DFT results

orthorhombic ZrGeSiN₄ (Imma), biaxially strained by +1% in the (001) plane, cell otherwise fixed
functional: MACE-MPA-0 (machine-learned potential)
energy relative to the unstrained cell: 3.262 meV/atom
mean in-plane stress, positive in tension: 4.649 GPa

cubic yttrium ruthenate (Fd3̄m), -1% axial strain in the [001] direction
functional: PET-OMat-S (machine-learned potential)
energy relative to the unstrained cell: 0.852 meV/atom
uniaxial stress, positive in tension: -2.306 GPa

monoclinic In₃Al₂Sb₃As₂ (Cm), (001) in-plane biaxial strain of -2%
functional: DFT (PBEsol)
energy relative to the unstrained cell: 6.609 meV/atom
mean in-plane stress, positive in tension: -1.816 GPa

rhombohedral MgCdSSe (R3m), +0.75% axial strain in the [0001] direction
functional: r2SCAN meta-GGA
energy relative to the unstrained cell: 0.310 meV/atom
uniaxial stress, positive in tension: 0.516 GPa

tetragonal ScAl₂Ga₂N₅ (I4̄m2), (001) in-plane biaxial strain of -1%
functional: DFT (PBEsol)
energy relative to the unstrained cell: 1.770 meV/atom
mean in-plane stress, positive in tension: -2.397 GPa

hexagonal Ti₂PtCuAl₂ (P6̄m2), -1.6% axial strain in the [11̄00] direction
functional: CHGNet 0.3.0 (machine-learned potential)
energy relative to the unstrained cell: 0.852 meV/atom
uniaxial stress, positive in tension: -1.109 GPa

monoclinic Ti₄Co₂AgIn₄ (P2/m), (001) in-plane biaxial strain of -2.4%
functional: r2SCAN meta-GGA
energy relative to the unstrained cell: 12.96 meV/atom
mean in-plane stress, positive in tension: -4.936 GPa

Si6CSn4Ge (P1), -1.5% biaxial strain in the (010) plane
functional: PET-MAD-S 1.6 (machine-learned potential)
energy relative to the unstrained cell: 5.061 meV/atom
mean in-plane stress, positive in tension: -2.409 GPa

hcp aluminum (P6₃/mmc), -1.6% axial strain in the [0001] direction
functional: OFR2
remark: doubtful: the k-mesh, or the interpolation on it, may be too coarse
energy relative to the unstrained cell: 2.715 meV/atom
uniaxial stress, positive in tension: -3.336 GPa

cubic TaPt₃ (Pm3̄m), biaxially strained by +2% in the (110) plane, cell otherwise fixed
functional: r2SCAN meta-GGA
remark: doubtful
energy relative to the unstrained cell: 22.68 meV/atom

cubic Sr₄Ga₆O₁₂S (I4̄3m), biaxially strained by +2.25% in the (001) plane, cell otherwise fixed
functional: DFT (PBEsol)
energy relative to the unstrained cell: 9.086 meV/atom
mean in-plane stress, positive in tension: 3.588 GPa

orthorhombic Nb₁₅V (Cmmm), +6.75% [001]/[100] shear strain
functional: DFT (PBEsol)
remark: doubtful
energy relative to the unstrained cell: 5.678 meV/atom

TaWS2Te2 (P3m1), -2.4% biaxial strain in the (0001) plane
functional: rev-vdW-DF2
energy relative to the unstrained cell: 12.09 meV/atom
mean in-plane stress, positive in tension: -3.712 GPa

tetragonal Ca₂MgPt₄Ge₃ (P4̄m2), (110) in-plane biaxial strain of -2%
functional: DFT (PBEsol)
remark: doubtful
energy relative to the unstrained cell: -0.359 meV/atom

monoclinic Ta₂SnO₆ (C2/m), biaxially strained by -2.4% in the (001) plane, cell otherwise fixed
functional: MACE-MPA-0 (machine-learned potential)
energy relative to the unstrained cell: 15.52 meV/atom
mean in-plane stress, positive in tension: -7.173 GPa

HgInTeI (P3m1), -0.8% biaxial strain in the (0001) plane
functional: optB88-vdW
energy relative to the unstrained cell: 0.527 meV/atom
mean in-plane stress, positive in tension: -0.335 GPa

O1-NiO2 (P-3m1), -1.6% uniaxial strain along [1-100]
functional: PET-OMAD-S+D3(BJ) (machine-learned potential)
energy relative to the unstrained cell: 2.368 meV/atom
uniaxial stress, positive in tension: -4.849 GPa

CuSnSb2 (I-42d), -1.5% biaxial strain in the (001) plane
functional: SevenNet-l3i5 (machine-learned potential)
energy relative to the unstrained cell: 1.611 meV/atom
mean in-plane stress, positive in tension: -0.583 GPa

Ge2Si3 (Imma), +2% biaxial strain in the (010) plane, other dimensions held
functional: MACE-MPA-0 (machine-learned potential)
energy relative to the unstrained cell: 9.701 meV/atom
mean in-plane stress, positive in tension: 3.457 GPa

β-cristobalite silica (I4̄2d), (100) in-plane biaxial strain of +2.4%
functional: DFT-LDA
energy relative to the unstrained cell: 4.983 meV/atom
mean in-plane stress, positive in tension: 2.492 GPa

hexagonal Y₃Sc₃RhPbSi (P6̄), (0001) in-plane biaxial strain of -2.4%
functional: DFT (PBEsol)
energy relative to the unstrained cell: 9.143 meV/atom
mean in-plane stress, positive in tension: -2.509 GPa

triclinic NaMnPO₅ (P1̄), +1.5% [001]/[010] shear strain
functional: PET-OMat-S (machine-learned potential)
energy relative to the unstrained cell: 0.226 meV/atom
shear stress: 0.453 GPa

triclinic AlAsSSe₃ (P1), +1.6% axial strain in the [010] direction
functional: PET-MAD-S 1.6 (machine-learned potential)
energy relative to the unstrained cell: 0.428 meV/atom
uniaxial stress, positive in tension: 0.326 GPa

hexagonal LuAgO₂ (P6₃/mmc), +2.25% [0001]/[11̄00] shear strain
functional: PET-OMat-S (machine-learned potential)
energy relative to the unstrained cell: 0.291 meV/atom
shear stress: 0.291 GPa

AuAg8 (I4/mmm), +1.5% biaxial strain in the (001) plane, other dimensions held
functional: EAM (force field)
energy relative to the unstrained cell: 4.946 meV/atom
mean in-plane stress, positive in tension: 2.969 GPa

tetragonal Ba₂In₅Al₃ (P4̄m2), (001) in-plane biaxial strain of -1.5%
functional: MACE-MPA-0 (machine-learned potential)
energy relative to the unstrained cell: 2.142 meV/atom
mean in-plane stress, positive in tension: -0.849 GPa

rhombohedral WRu₄NiAl₂ (R3̄m), (101̄0) in-plane biaxial strain of -2.4%
functional: PET-OMAD-S (machine-learned potential)
energy relative to the unstrained cell: 21.43 meV/atom
mean in-plane stress, positive in tension: -11.10 GPa

Ca2Ga2O5 (Ima2), -2% biaxial strain in the (001) plane
functional: DFT (PBEsol)
energy relative to the unstrained cell: 9.206 meV/atom
mean in-plane stress, positive in tension: -5.985 GPa

monoclinic MgSnP₂O₈ (C2/m), biaxially strained by +1% in the (010) plane, cell otherwise fixed
functional: MACE-MPA-0 (machine-learned potential)
energy relative to the unstrained cell: 1.124 meV/atom
mean in-plane stress, positive in tension: 1.476 GPa

trigonal In₅AlP₅Sb (P3m1), +1% axial strain in the [11̄00] direction
functional: r2SCAN meta-GGA
energy relative to the unstrained cell: 0.513 meV/atom
uniaxial stress, positive in tension: 0.772 GPa

NaTaF6 (Fm-3m), +3% biaxial strain in the (111) plane, other dimensions held
functional: r2SCAN meta-GGA
energy relative to the unstrained cell: 3.674 meV/atom
mean in-plane stress, positive in tension: 1.480 GPa

rhombohedral MgVBr₆ (R3̄), (0001) in-plane biaxial strain of +3%
functional: MACE-MPA-0 (machine-learned potential)
energy relative to the unstrained cell: 4.557 meV/atom
mean in-plane stress, positive in tension: 0.812 GPa